CaPbSe<sub>2</sub> (space group R-3m) by PBEsol → elastic Debye temperature θ<sub>D</sub> 242.6 K
Ga<sub>2</sub>AlPSb<sub>2</sub> (space group Imm2) by PET-OMat-S (machine-learned potential) → elastic Debye temperature θ<sub>D</sub> 295.6 K
ordered GaP<sub>0.5</sub>As<sub>0.5</sub> (space group P-4m2) by LDA → elastic Debye temperature θ<sub>D</sub> 387.3 K
Al<sub>6</sub>As<sub>5</sub>Sb (space group Cm) by PET-OMat-S (machine-learned potential) → elastic Debye temperature θ<sub>D</sub> 362.5 K
ordered AlAs<sub>0.75</sub>Sb<sub>0.25</sub> (space group Pmm2) by PET-OMat-S (machine-learned potential) → elastic Debye temperature θ<sub>D</sub> 352.0 K
bcc Fe (space group Im-3m) by PBE → elastic Debye temperature θ<sub>D</sub> 474.9 K; vs experiment: Debye temperature 467 K (bulk Fe, approximate value)
wurtzite AlN (space group P63mc) by PBE+D3(BJ) → elastic Debye temperature θ<sub>D</sub> 925.7 K; vs experiment: Debye temperature 950 K
SrPbTi<sub>2</sub>O<sub>6</sub> (space group Pmm2) by PBEsol → elastic Debye temperature θ<sub>D</sub> 480.8 K